Calculated properties

r²SCAN+rVV10 gives the etch step *In + *OH + HF(g) + NH3(g) → *In-F + H2O(g) + NH3(g) (HF turning OH into H2O, with NH3 as the proton's relay, with its F going to In) on amorphous InGaZnO4 surface with 6.9 OH nm⁻² (1.16 nm² slab cell) (remark: one patch of a glass that a learned potential made; the saddle covers only a later part of the step; the surface is metastable, as it has a lower form) a In-F distance at the transition state (a bond that the reaction forms) of 2.11 Å, a N-H distance at the transition state (a bond that the reaction forms) of 1.03 Å, a O-H distance at the transition state (a bond that the reaction forms) of 1.26 Å, a F-H distance at the transition state (a bond that the reaction breaks) of 1.82 Å, a N-H distance at the transition state (a bond that the reaction breaks) of 1.25 Å and a O-In distance at the transition state (a bond that the reaction breaks) of 2.36 Å. r²SCAN+rVV10 gives antipolar orthorhombic (Pbca) ZrO2 with Mg on 3.12% of the cation sites and compensating vacancies on 1.56% of the O sites (clamped to the polar phase's (001) plane at 0% biaxial strain, in its own lowest orientation, one quasi-random Zr31MgO63 cell) a mean Bader charge of Mg of 1.77 e, a mean Bader charge of Zr of 2.69 e and a mean Bader charge of O of -1.35 e. r²SCAN+rVV10 gives a 4-atom Pd cluster on α-cristobalite SiO2(101) with 4.9 single silanols per nm² (lowest flat-lying form) (remark: the flat form isn't level) a shortest Pd-Pd distance within the cluster of 2.52 Å, a shortest distance to a surface O atom of 2.16 Å, a net Bader charge on the cluster of 0.08 e, a net Hirshfeld spin moment on the cluster of 1.9 μB and an adhesion energy against the free cluster frozen in this shape (positive if bound) of 2.03 eV. DFT (r2SCAN) gives 3C-SiC (F-43m) at a substitutional Ga doping level of 4.5×10²⁰/cm³ (0.926% of C sites) (non-SOC calculation, ordered array of neutral impurities, host at its undoped r2SCAN lattice constants) (remark: not checked against measurements) a calculated mean energy of the minority-spin Ga p level in the gap (above the valence band edge) of 1.06 eV, a calculated bottom of the minority-spin Ga p level in the gap (above the valence band edge) of 1.01 eV, a calculated top of the minority-spin Ga p level in the gap (above the valence band edge) of 1.11 eV, a filling of the minority-spin Ga p level in the gap of 67 % and a share on Ga of the minority-spin Ga p level in the gap of 30 %. PBEsol on r²SCAN geometries predicts that Al dissolved in MoP [P-6m2] (chemical-potential range limited by precipitation of the pure elements or by vacancies forming spontaneously, without other compounds as competing phases) (remark: the same calculation in r2SCAN missed its lab check; this route is in doubt) has an equilibrium activation energy of diffusion by Mo vacancies, from its most stable site (Mo-rich) of 8.28 eV and an equilibrium activation energy of diffusion by Mo vacancies, from its most stable site (P-rich) of 4.70 eV. optB88-vdW//rev-vdW-DF2 predicts that cleavage of hydrogen from surface-bound CHNH, with CNH and H both staying adsorbed, on Al3Ti(110) terminated by aluminum (remark: not checked against measurements) has a reaction energy (each species adsorbed separately) of 0.58 eV. DFT (r2SCAN) gives an In atom (with a share of the trapped electrons; neighbours O at 2.18, 2.22, 2.24, 2.30 and 2.63 Å; nearest metal In at 3.15 Å; 1.86 Å from the defect) at an O vacancy (charge 0; the missing O was bonded to 2 In and 1 Zn; nearest metals In at 1.7 Å, In at 1.9 Å, Zn at 2.1 Å, In at 3.4 Å and In at 3.5 Å) in amorphous InGaZnO_x (In/Ga/Zn molar ratio 10/1/1) (remark: not checked against measurements; a learned potential made the glass; it may ionize in a larger cell; with the core hole its sign may differ) an initial-state In 1s binding-energy shift (relative to its element's mean in the defect-free film) of 0.53 eV and an initial-state In 1s binding-energy shift (relative to the same atom without the defect) of 0.55 eV. r²SCAN+rVV10//rev-vdW-DF2 predicts that an adlayer of SiF on Mo(111) (1.2 nm² cell) has a mean formation energy per adsorbate (12.5 per nm², against HF(g), SiH4(g) and H2(g)) of -2.56 eV. RPBE ΔSCF on r²SCAN+rVV10 geometries predicts that a C atom (in C4F5; bonded to 2 F and C, and to Ir of the surface) of reacted hexafluorobutadiene (split into F (on Ir) and C4F5 (on Ir and O)) on Ir(111), with a quarter layer of O in fcc hollows (2×2) (coverage 0.98 per nm²) (remark: not checked against measurements; other products may be lower) has a core-level C 1s binding-energy shift (relative to C bonded to 2 F and C in gaseous C4F6, after adding the adsorbate-free surface's work function) of -2.96 eV. harmonic transition-state theory on rev-vdW-DF2 gives the step in which adsorbed Al(CH3)3 and adsorbed TaCl5 react to give adsorbed Al(CH3)3Cl and adsorbed TaCl4 on Al-terminated Al3Ta(110) (remark: this method missed its lab check on barriers; the program warned about an electronic state; further bonds break past the saddle) a log10 of the backward rate constant in s⁻¹ (300 °C, per site at unit coverages) of 0.4. rev-vdW-DF2 predicts that the band of the bend of H bonded to Ge and Si (the higher in wavenumber of 2 such; one mode per cell) at the reacting site after the step SiH3* → SiH* + H2(g) (at two bonded surface atoms (Ge-SiH3 and Ge-H)) on otherwise H-saturated Ge(110) surface (1.4 nm² per periodic cell) (remark: not checked against measurements; the product may have lower forms) has an infrared intensity (per cell, field normal to the surface) of 0.0 km/mol. DFT (r2SCAN) predicts that an O atom (bonded to 4 In and 1 Zn at 2.00 to 2.62 Å) in amorphous In-Zn oxide (In:Zn = 1:1) (defect-free, quenched sample 3) (remark: such values missed their lab check; a learned potential made the glass) has a quadrupole coupling C_Q of ¹⁷O of 3.39 MHz and a field-gradient asymmetry η of 0.43. hybrid DFT (HSE06) gives a Ga-for-Al substitution in corundum (Al2O3) (lowest-energy structure taken separately for each charge) (remark: not checked against measurements) a relaxation volume (charge +1, Fermi level at the valence band top) of 4.5 Å³ and a relaxation volume (charge +1, Fermi level at the conduction band bottom) of 12.7 Å³. rev-vdW-DF2//r²SCAN+rVV10 predicts that bis(cyclopentadienyl)ruthenium adsorbed on a full inhibitor layer of aniline (bound by aniline → C6H6N* + ½ H2; 5.4 per nm²) on bare Cu(111) (1.48 nm² cell) (remark: not checked against measurements) has a molecular adsorption energy (negative if bound) of -0.40 eV. r²SCAN on r²SCAN+rVV10 geometries predicts that the reaction Si-O + HCl → Si-Cl + H-O of one molecule with one Si-O bond in glassy Si2N2O (one representative site, d(Si–O) = 1.6 Å, ∠Si–O–Si = 145°, attacked Si bound to 3 O + 1 N, leaving O to 2 Si) (remark: the same calculation in r2SCAN+rVV10 missed its lab check on reaction energies; a learned potential made the glass; other bonds change too; the attacked bond doesn't fully break) has a reaction energy (from the free gas and the empty glass, negative if favourable) of 1.99 eV. PBEsol (partly with r²SCAN force constants) + T-matrix and Boltzmann transport predicts that a substitutional Bi impurity in c-Si (charge state +1, free-carrier scattering neglected) (remark: the same calculation in r2SCAN missed its lab check on dopants that give free carriers; from a small supercell, whose images affect the defect strongly) has a threshold defect concentration (lowering the lattice thermal conductivity at 300 K by 10%) of 1.3e+18 cm⁻³ and a threshold defect concentration (lowering the lattice thermal conductivity at 300 K by 50%) of 5e+19 cm⁻³. LC-ωPBE-D3(BJ)/SMD//B3LYP-D4 with no outer waters gives the aqueous conversion of [Al(HP2O7)(OH)(H2O)3]⁻ (octahedral, singlet, ligand bound by 2 phosphoryl O, protonated at phosphoryl O) to [Al(H2P2O7)(OH)2(H2O)2]⁻ (octahedral, singlet, ligand bound by 2 phosphoryl O, protonated at phosphoryl O ×2) (balanced by liquid water; ligand, in any protonation state: pyrophosphate) (remark: not checked against measurements) a standard Gibbs energy change at 25 °C of 6.7 kJ/mol. DFT (r2SCAN) predicts that a Ga atom (bonded to 6 O; 3.35 Å from the defect) at interstitial H (charge -1; as H on metal; nearest metals In at 1.8 Å, In at 2.1 Å, Ga at 2.9 Å, In at 3.0 Å and Ga at 3.4 Å) in amorphous InGaZnO_x (In/Ga/Zn molar ratio 2/3/1) (remark: such values missed their lab check; a learned potential made the glass; usually not the lowest form at this charge) has a quadrupole coupling C_Q of ⁷¹Ga of 9.3 MHz and a field-gradient asymmetry η of 0.64. harmonic transition-state theory on optB88-vdW//rev-vdW-DF2 gives the elementary step CH3CH(CH3)NCCH* → CH3C(CH3)NCCH* + H* at the Co/Si-terminated (100) surface of CoSi (remark: the same calculation in rev-vdW-DF2 missed its lab check on barriers) a log10 of the forward rate constant in s⁻¹ (200 °C) of 2.7, a log10 of the forward rate constant in s⁻¹ (300 °C) of 4.4, a log10 of the forward rate constant in s⁻¹ (400 °C) of 5.7 and a log10 of the backward rate constant in s⁻¹ (300 °C, per site at unit coverages) of 8.9. r²SCAN+rVV10 predicts that the band of the symmetric N-H stretch of NH2 bonded to two Ru (one mode per cell) at the reacting site after the step NH3 → NH2* + H* (NH3 dissociates at a bond to H) on clean Ru(0001) (1.0 nm² per periodic cell) (remark: the product may have lower forms) has a mean length of the stretching bonds of 1.017 Å and a Cartesian force constant between the bond's two atoms (along the bond) of 39.7 eV/Å². rev-vdW-DF2 predicts that SiH3* on Co/Si-terminated CoSi2(110) (slab cell with a surface area of 1.21 nm²) (remark: not checked against measurements) has a mean formation energy per adsorbate (6.6 per nm², against SiH4(g) and H2(g)) of -0.75 eV, a mean formation energy per adsorbate (7.4 per nm², against SiH4(g) and H2(g)) of -0.57 eV, a mean formation energy per adsorbate (8.2 per nm², against SiH4(g) and H2(g)) of -0.42 eV and a mean formation energy per adsorbate (9.9 per nm², against SiH4(g) and H2(g)) of -0.09 eV. PBE0-D3(BJ) predicts that the gas-phase reaction SnCl3(NHiPr) → SnHCl3 + HN=CMe2 (remark: not checked against measurements) has a reaction enthalpy at 298 K of 93.7 kJ/mol and a reaction entropy at 298 K and 1 bar of 174 J/(mol K). PBE0-D3(BJ)//ωB97X-D3(BJ) gives gaseous FeS (name: iron monosulfide) (remark: the triplet is spin-contaminated, so the true gap may differ much) an electronic energy of the triplet relative to the quintet of 0.82 eV. r²SCAN+rVV10 predicts that the etch reaction InF3(s) + 3 HI(g) → InI3(g) + 3 HF(g) of InF3 (bulk) [R-3c] has an overall reaction energy per atom removed of 0.78 eV. r²SCAN+rVV10 gives a vacancy of W beside a vacancy of Se in free-standing monolayer 2H-WSe2 (remark: not checked against measurements) a binding energy (positive if they attract) (between neutral defects) of 2.02 eV. rev-vdW-DF2 gives an ordered monolayer of the thiol C12H10S (R-SH → RS* + H*, R = biphenyl-4-yl, H* on a surface anion) on pristine (-111) facet of monoclinic-phase HfO2 (packing density 2.29 molecules/nm², 1 per supercell) a mean number of bonds to the surface of 2 per molecule and a mean bond length from the molecule's S to the surface's Hf of 2.75 Å. transition-state theory on rev-vdW-DF2//r²SCAN+rVV10 (no better than guessing on published processes) predicts that the initial uptake of bis(ethylcyclopentadienyl)ruthenium after the inhibitor iodoethane (100 Pa; a layer with a one-molecule gap in each cell wherever it stays) on bare Ru(0001) versus amorphous Si3N4 with 4.3 NH2 and 4.3 NH per nm² (precursor at 10 Pa) (remark: this method missed its lab check on sticking probabilities; first steps on ideal surfaces, not a film's selectivity; one patch of a glass that a learned potential made; the slab has a lower form; this approach missed its lab check on selectivity; uptake on Ru(0001) may be too high; uptake on Si3N4 is rough) has a log10 of the uptake rate on Ru(0001) over that on Si3N4 (150 °C) of 24.3, a log10 of the uptake rate on Ru(0001) over that on Si3N4 (250 °C) of 20.7 and a log10 of the uptake rate on Ru(0001) over that on Si3N4 (350 °C) of 18.2. RPBE + defect scattering theory gives I on Rh's site in Rh [Fm-3m] a residual resistivity in the dilute limit of 4.51 μΩ cm per at.%. ωB97M-V//ωB97X-D3(BJ) predicts that the loss of OH from SiF2(OH) to give SiF2 in the gas phase (remark: not checked against measurements) has a bond dissociation energy at 0 K of 3.20 eV. PBEsol on r²SCAN+rVV10 geometries gives a rutile TiO2 supercell (8 formula units) with 1 Hf substituting for Ti (stress-free, space group C2/m, the ideal rutile cell's axes a ≤ b) (remark: this method missed its lab check) an optical permittivity along a of 6.80, an optical permittivity along b of 6.80 and an optical permittivity along c of 8.11. harmonic transition-state theory on RPBE//rev-vdW-DF2 gives the elementary step PH3* → PH2* + H* at the Al/Co-terminated (110) surface of CoAl (remark: the saddle is mainly another motion than the bond's breaking) a log10 of the forward rate constant in s⁻¹ (200 °C) of 10.8, a log10 of the forward rate constant in s⁻¹ (300 °C) of 11.0, a log10 of the forward rate constant in s⁻¹ (400 °C) of 11.1, a log10 of the backward rate constant in s⁻¹ (300 °C, per site at unit coverages) of 2.7 and a log10 of the reaction probability per collision from the gas (300 °C) of 0.0. hybrid DFT (HSE06) predicts that missing O atom with H added, near the boundary of amorphous SiO2 on amorphous InGaZnO4 (model 2) (1.7 Å into the a-SiO2 from interface 1) (remark: one site in one model; the passivant doesn't stay bonded at the defect) has a net spin moment (charge state +3) of 0.00 μB, a length of the H atom's shortest bond, to O (charge state +3) of 0.973 Å and an intrinsic atomic orbital (IAO) charge of the H atom (charge state +3) of 0.40 e.